{"formula": "adsorbate-free Cu(111) against model SiOCH (methylated a-SiO2, 2.8 Si-bound CH3 and 1.4 OH per square nanometre)", "case": "initial uptake of Si2Cl6 after the inhibitor butanethiol (100 Pa; a full layer wherever it stays), gas-phase precursor at a pressure of 10 Pa", "xc": "transition-state theory on r2SCAN+rVV10 (no better than guessing on published processes)", "remark": "this method missed its lab check on sticking probabilities; first steps on ideal surfaces, not a film's selectivity; one patch of a glass that a learned potential made; the slab may have a lower form; this approach missed its lab check on selectivity", "log10 of the ratio of the uptake rate on Cu(111) to that on SiOCH at 250 °C": -17.3}